Calculated properties

Crystal  Symmetry  Case  Theory  Calculated gap between filled and empty levels [eV]
Sr<sub>2</sub>AlGeAs  P-1  Sn incorporated on the Ge sublattice (Sn<sub>Ge</sub>), substituted fraction x = 1/6  DFT-PBEsol  0.060